First-principles data

crystal, space group, system, method, remark, result
Ba2BiTaO6, C2/m, "Nb substituting for Bi, 1 in 4", DFT (r2SCAN), -, a 10.41 Å; cell parameter along the b axis 5.991 Å; c lattice constant 6.073 Å; average of the 6 shortest interatomic distances from the doping site 2.183 Å; relative change in volume per atom -2.480 %
NiAu2CuSn2, No. 71, "(010) surface plane, 8.3 Å film", DFT (r2SCAN), doubtful, mean density of states in a window of roughly ±0.2 eV centred on E_F 0.426 states/eV per atom
6R-TaSe2, R3m, "P substituting for Se (site 4 of 4), 6.25% P", rev-vdW-DF2, "doubtful: the cells may differ in a second way, such as a distortion that only some of them made, so their differences needn't come from the stated change", mean density of states in a window of roughly ±0.4 eV centred on E_F 0.532 states/eV per atom
SiSe2, No. 14, "Pb_Si defect (site 2 of 2), 1 in 8", rVV10, -, substitution energy 1.3 eV
ordered Sc0.875In0.125N, No. 47, "C_N defect (site 2 of 5), 1 in 16", r2SCAN+D3(BJ)-ATM, "doubtful: the moment doesn't fit the electron count, so bands are partly filled on this k-mesh", total spin magnetic moment of the cell 0.543 μ_B; maximum local spin moment 0.244 μ_B
Ag2Cu4AsPS8, No. 6, -, MS-PBEl, doubtful: it includes the strain energy of another functional's geometry, mixing energy relative to AgCu2PS4 and AgCu2AsS4 in the Pmn21 structure 1.985 meV/atom
KCaBiI6, P312, -, r2SCAN+D3(BJ)+SOC, -, reciprocal of the direction-averaged inverse hole effective mass 4.025 m0
RbCrSe2, No. 164, -, DFT (r2SCAN), -, atomic volume 25 Å^3/atom
Fe6Co2PdNi3, No. 10, "Al_Co defect, 1 in 4", DFT-PBEsol, -, mean density of states in a window of roughly ±0.4 eV centred on E_F 0.959 states/eV per atom; DOS spin polarization near E_F -27.06 %; total spin magnetic moment of the cell 38.3 μ_B; maximum local spin moment 2.607 μ_B
Bi3Sb3Se2Te7, No. 8, "As_Se defect (next to 1 Bi and 2 Sb), 1 in 6", r2SCAN+D3(BJ), -, substitution energy 0.9 eV
Ca2Ti2S3O3, No. 42, -, DFT-PBEsol, doubtful: the cell and its end members may not have kept one structure, mixing energy relative to CaTiO3 and CaTiS3 in the I4/mcm structure 32.99 meV/atom
BaOsCoO6, No. 149, "(11-20) surface plane, 10.2 Å film", DFT (r2SCAN), -, surface energy σ 0.7 J m-2
Zr7TaC4N4, No. 6, "Bi_Zr defect (site 3 of 7), 1 in 21", DFT (r2SCAN), -, mean density of states in a window of roughly ±0.4 eV centred on E_F 0.281 states/eV per atom
LiZnPO4, No. 82, "(100) surface plane, 9.5 Å film", hybrid DFT (HSE06), -, calculated E_g 5.7 eV
BaPbMgF6, No. 63, -, hybrid DFT (HSE06), -, average distance between Pb and its 12 nearest neighbours 2.896 Å
NbIrCu4, No. 216, "Zn_Cu defect, 1 in 16", DFT (r2SCAN), -, a 6.729 Å; average of the 6 shortest interatomic distances from the doping site 2.384 Å; relative change in volume per atom 0.527 %